Calculations on the band of the bend of NH bonded to N and Ru (the lower in wavenumber of 2 such; one mode per cell) at the reacting site after the step O-Ru(EtCp)* + N2H4 → O-Ru(NHNH2)* + EtCpH (earlier: Ru(EtCp)(dmpd) binds at O-H and loses dmpd as Hdmpd; dmpd = 2,4-dimethylpentadienyl) on α-cristobalite SiO2(101) slab bearing 4.9 single silanols (≡Si-OH) per square nanometer of surface (A_cell = 1.6 nm²) with rev-vdW-DF2 (remark: not checked against measurements; the product may have lower forms) yield an infrared intensity (per cell, field normal to the surface) of 2.9 km/mol.